First-principles data

crystal; space group; method; remark; result
chalcopyrite copper aluminum selenide; -; AFQMC on cohesion (with the RPA's size correction); -; "AFQMC cohesive energy 3.928 eV per atom; ratio of the correlation contribution to the total cohesive energy 41 %"
Ag2MnSe4Si; Pmn21, #31; r²SCAN; -; ΔHf -0.5 eV per atom
C2Cd3F5LaN4; Cm, #8; HSE06; -; V/N 13 Å³ per atom
Mn2Sb2O7; C2/m; derived from the RPA on the spins' coupling (on r²SCAN+U's orbitals); too small to rank the orders; RPA energy of the ferromagnetic state relative to the most stable antiparallel order 2.2 meV per magnetic atom
diberyllium carbide; Fm-3m, #225; derived from r²SCAN and from AFQMC on cohesion (with the RPA's size correction); -; cohesive energy per unit volume (AFQMC) 0.7705 eV/Å³
Co4Ga11Mn9; C2/m, #12; r²SCAN; -; ΔHf -0.1 eV per atom
GaGdSn2; P4/mmm, #123; r²SCAN; -; bulk modulus B0 65 GPa
Eu5Nb4O15; P-3m1; r²SCAN; -; V/N 13 Å³ per atom